[HSE06-D3(BJ)//r²SCAN+rVV10 with a CCSD(T) cluster correction] (101) surface of α-cristobalite SiO2 with 4.9 Q³ silanols per nm², reaction O-Si(SiCl3)Cl2* + glycol → O-Si(SiCl3)Cl(OCH2CH2OH)* + HCl (co-reactant's ligand exchange; following O-H* + Si2Cl6 → O-Si(SiCl3)Cl2* + HCl; the grafted Si is bonded to one O of the surface; SiCl3 = trichlorosilyl), cell area 1.63 nm² (remark: r2SCAN+rVV10 missed its lab check on barriers; a higher saddle may lie on the way): activation barrier (from the adsorbed state) = 0.76 eV, transition-state energy (relative to the separated reactants) = -0.23 eV, reverse barrier (from the adsorbed products) = 0.64 eV, overall barrier (largest rise from any state to a later one, desorption included) = 0.76 eV